Crystal	Space group	System	Functional	Remark	Result
transition structure for the gas-phase insertion reaction between Si(CH3)4 and SiHCl to give CH3SiHClSi(CH3)2CH3	-	singlet pathway	ωB97X-D3(BJ)	-	Si-C distance (breaking bond) 2.19 Å; MBO(Si–C) for the breaking bond 0.53; length of the forming Si–Si bond 2.42 Å; forming Si···Si Mayer bond order 0.69; d(Si–C) of the forming bond 2.17 Å; Mayer bond order of the forming Si-C bond 0.64
silicon-rich hydrogenated amorphous silicon nitride (SiN:H) with 13% H (modelled as Si52N56H16)	-	reaction Si-H + HBr → Si-Br + H2 of one molecule with one Si-H bond, at one 1.48 Å bond picked as typical, with the attacked Si bonded to 1 H and 3 N, and the leaving H to 1 Si	r²SCAN+rVV10	the glass is a bond-switching model; the molecule splits at another bond first	zero-point vibrational energy correction to ΔE_rxn (from the separated molecule and glass, by-product taken out to the gas phase) -0.10 eV
monoclinic HfO2	P21/c	Mg on Hf's site next to Ti on Hf's site, net spin 1 μB at charge -1 and 0 μB at charge -2	HISS	one charge is never the lowest (negative U); this method missed its lab check	(1-/2-) charge transition level above the VBM 1.61 eV; (1-/2-) charge transition level below the CBM 4.96 eV
c-indium oxide	-	Ga-N pair (Ga_In–N_O), charge 0, spin 1/2, on the In site with 6 O at a mean 2.19 Å, about C1 symmetry, nucleus: O with 4 In at 2.15 to 2.22 Å, 2.88 Å from the atom with the most spin	PBEsol on HSE06 geometries	-	isotropic ¹⁷O hyperfine constant A_iso -5.13 MHz; anisotropic ¹⁷O hyperfine coupling constant b (A∥ = a + 2b) -7.33 MHz; eQV_zz/h at the ¹⁷O nucleus 0.86 MHz; spin-up minus spin-down electron count in the atom's Voronoi cell 0.043 electrons